C6H8FeKN3O10 in P2/c, monoclinic / r²SCAN+U+rVV10 / field gradient Vzz (K) 1.15 ×10²¹ V/m² / field gradient's asymmetry (K) 0.13 / quadrupole coupling size (K) 1.67 MHz / highest NQR line (K) 0.838 MHz / field gradient Vzz (Fe) 22.6 ×10²¹ V/m² / field gradient's asymmetry (Fe) 0.11
BaPr2CuO5 in P4/mbm, tetragonal / r²SCAN+U / field gradient Vzz (Ba) -7.01 ×10²¹ V/m² / field gradient's asymmetry (Ba) 0.00 / quadrupole coupling size (Ba) 40.0 MHz / highest NQR line (Ba) 20.0 MHz / field gradient Vzz (Cu) -1.19 ×10²¹ V/m² / field gradient's asymmetry (Cu) 1
Li4SBr2 in P4122, tetragonal / r2SCAN / field gradient Vzz (S) -1.89 ×10²¹ V/m² / field gradient's asymmetry (S) 0.26 / quadrupole coupling size (S) 3.17 MHz / highest NQR line (S) 1.60 MHz
KCaHF2 in P4/mmm, tetragonal / r2SCAN / field gradient Vzz (K) 0.30 ×10²¹ V/m² / field gradient's asymmetry (K) 0.00 / quadrupole coupling size (K) 0.433 MHz / highest NQR line (K) 0.216 MHz / field gradient Vzz (Ca) 1.79 ×10²¹ V/m² / field gradient's asymmetry (Ca) 0.00